Simulation summary

Within hybrid DFT (HSE06), the tantalum-vacancy pair (Ta<sub>Zr</sub>–V<sub>O</sub>) in monoclinic O<sub>2</sub>Zr (charge 0, spin 1/2, on the O site with 4 Zr at a mean 2.21 Å, about C1 symmetry, nucleus: Zr with 7 O at 2.05 to 2.27 Å, 3.42 Å from the atom with the most spin) (remark: not checked against measurements) is found to have a C<sub>Q</sub>(⁹¹Zr) of -24.0 MHz and an asymmetry parameter of the electric-field-gradient (EFG) tensor of 0.19.